- solid Hf(C16H34N2O2)2 (C16H34N2O2 has SMILES CN(CCN(C)CC([O-])C(C)(C)C)CC([O-])C(C)(C)C), molecular crystal, space group P-1, 2 formula units per primitive cell, hypothetical packing copied from the Zr analogue, an ordered model of a disordered crystal: rev-vdW-DF2 mean distance between bonded hafnium and oxygen atoms 2.058 Å, mean distance between bonded hafnium and nitrogen atoms 2.627 Å, shortest intermolecular hydrogen–hydrogen contact distance 2.10 Å, smallest intermolecular C–H separation 2.71 Å, shortest intermolecular carbon–carbon contact distance 3.46 Å